formula & method & remark & result \\
\hline
amorphous Ni₅₄Zr₁₉N₂₇ (at.%) & r2SCAN meta-GGA & a learned potential made the glass; the alloy has partly unmixed; this method failed its lab check & κe + κL at 600 K 6.56 W/(m K) \\
amorphous W52Ni37Al11 & r2SCAN meta-GGA & a learned potential made the glass; some cells are partly ordered; this method failed its lab check & κe + κL at 600 K 10.4 W/(m K) \\
amorphous Zr₇₃Si₂₇ (at.%) & r2SCAN meta-GGA & a learned potential made the glass; this method failed its lab check & κe + κL at 600 K 8.72 W/(m K) \\
amorphous Mg₄₀Ti₂₁Zr₁₈B₂₁ (at.%) & r2SCAN meta-GGA & a learned potential made the glass; the alloy has partly unmixed; this method failed its lab check & κe + κL at 100 K 1.66 W/(m K); κe + κL at 150 K 2.37 W/(m K); κe + κL at 200 K 3.03 W/(m K); κe + κL at 250 K 3.67 W/(m K); κe + κL at 400 K 5.56 W/(m K); κe + κL at 500 K 6.84 W/(m K) \\